Calculated properties

Crystal  Symmetry  Theory  Shortest Pd–Al distance [angstrom]  Shortest Zn–Al distance [angstrom]  Shortest Y–Al distance [angstrom]
Y<sub>2</sub>Pd<sub>3</sub>ZnAl<sub>4</sub>  P-4m2, #115  r2SCAN  2.45  2.52  3.19